Calculated properties

hydroxylated monoclinic HfO2(-111), with 2.3 terminal OH and 2.3 bridging OH per nm², surface Hf atom (bonded to 6 O, and to F of the adsorbate; 1.9 Å below the adsorbate-free surface's top heavy atom) beside intact adsorbed HF, coverage 0.76 per nm² by PBEsol ΔSCF on r2SCAN+rVV10 geometries (remark: its lab check passed, but had no case like this; its calibration, in a metal, may not carry over; at best metastable, as a reacted form is lower; less sure for a transition metal in a compound) -> core-level Hf 4f7/2 binding energy (from the vacuum level of the adsorbate-free surface, calibrated to one measured line) 21.26 eV